{"formula": "HO7P2V", "sg": "P2_1", "xc": "HSE06", "sizes of the largest moments within atomic spheres (V) [μB]": 1.51}
{"formula": "Ni2FeAsO6", "sg": "R3", "xc": "HSE06", "sizes of the largest moments within atomic spheres (Fe) [μB]": 3.97, "sizes of the largest moments within atomic spheres (Ni) [μB]": 1.71, "sizes of the largest moments within atomic spheres (O) [μB]": 0.13}